[HSE06 on r²SCAN geometries] amorphous InGaZnO4 cooled from the melt at 3 K/ps, O atom (bonded to 2 In and 2 Zn; 3.35 Å from the defect) at interstitial H (charge +1; as a hydroxyl; nearest metals Ga at 2.5 Å, In at 2.7 Å, Ga at 2.9 Å, In at 3.1 Å and Zn at 3.1 Å) (remark: such values missed their lab check; a learned potential made the glass): ¹⁷O quadrupole coupling C_Q (eQV_zz/h) = -1.77 MHz
[HSE] O vacancy with added H near the interface of HfO2/SiO2 on Si(001) (model 2), 0.0 Å into the Si from interface 1, the upper (001) face of Si against SiO2 (remark: one site in one model): net magnetic moment (spin only) in charge state 0 = 1 Bohr magnetons, d_min of the H atom (bond to Si, q = 0) = 1.493 angstrom, partial charge of the hydrogen atom from intrinsic atomic orbitals, charge state 0 = -0.14 e, highest Hirshfeld atomic spin density, on Si, q = 0 = 0.47 Bohr magnetons